DFT results

* α-cristobalite SiO2(101) with a single-silanol density of 4.9 nm⁻², band of the O-H stretch of OH bonded to Si (one mode per cell) at the reacting site after the step Hf-O-H* + TiCl4 → Hf-O-TiCl3* + HCl (earlier: HfCl4 binds at O-H and loses Cl as HCl, then H2O replaces the grafted group's Cl with OH, releasing HCl (three times)), computational cell 1.6 nm² in area: PBEsol (remark: not checked against measurements; the product may have lower forms) IR intensity per cell with the field normal to the surface 1.7 km/mol